Simulation summary

As4GeS8 (#216) (P = 4.5 GPa) was studied in rSCAN, where its median energy of optical transitions equals 3.934 eV.

Within HSE06, K4CuBr5 (#160) is found to have a calculated electronic band gap of 3.01 eV.

Within r²SCAN, SrYMg4Pt2 (#38) is found to have a volume per atom of 23.0 Å³/atom.

Within SevenNet-0 (machine-learned potential), Cu4ZnCdAl2Te8 (#38) ((001) biaxial strain, ε = +1%) is found to have a volume per atom of 28.7 Å³/atom.

Within GW (G0W0 from r2SCAN), a free-standing 2D crystal of ordered PbSe0.75Te0.25 is found to have a calculated electronic band gap of 1.98 eV.

Within r²SCAN, HfZr2Pt4Sb4 (#121) (remark: doubtful) is found to have a hole eff. mass (directional harmonic avg.) of 0.494 mₑ.

FeAl4 (#87) was studied in LDA, where its volume per atom equals 13.4 Å³/atom.

LiAlS2 (#122) was studied in PET-OMAD-S (machine-learned potential), where its lowest zone-centre optic mode frequency (negative when imaginary) equals 127.2 1/cm.